the gas-phase reaction Hf(CH3O)(MeCp)2(CH3) + Si(O)(OSiH3)2 → Hf(OSi(OCH3)(OSiH3)2)(MeCp)2(CH3), second reactant: a molecular model of a silanone, which is an Si=O; surface modeled: silica / ωB97X-D3(BJ) / Hirshfeld charge at the Hf center of the product: 0.58 e / Hirshfeld charge of the reaction-site Si atom in the product: 0.57 e